| compound | space group | system | method | energy of formation [eV/atom] |
|---|---|---|---|---|
| Mg3MnO4 | I4/mmm | - | r2SCAN+U | -2.8 |
| Cd₄ZnS₅ | I4̄m2, No. 119 | - | r2SCAN+rVV10 | -0.8 |
| Y₁₆CdSi₃₁ | Fmm2, No. 42 | treated as non-magnetic | r2SCAN meta-GGA | -0.5 |
| LiSrN | Pnma, No. 62 | - | r2SCAN+rVV10 | -0.6 |
| ScAl₂B₆ | P6/mmm, No. 191 | - | r2SCAN meta-GGA | -0.3 |
| In₂₄WSi₂₃O₇₂ | C2, No. 5 | - | r2SCAN meta-GGA | -2.3 |
| LiCu7P16 | P1 | no spin | r2SCAN meta-GGA | -0.2 |
| Na₂Pb₂S₃ | R3̄m, No. 166 | - | r2SCAN+rVV10 | -0.9 |
| K₄Ni₃O₆ | P1, No. 1 | - | r2SCAN+U | -1.3 |
| Sr3CoN3 | P63/m | - | r2SCAN meta-GGA | -0.7 |
| K₂MnF₆ (dipotassium hexafluoromanganate) | Fm3̄m, No. 225 | - | r2SCAN+U | -2.9 |
| Hf₂₄C₈P₈H | Pmm2, No. 25 | treated as non-magnetic | r2SCAN meta-GGA | -1.1 |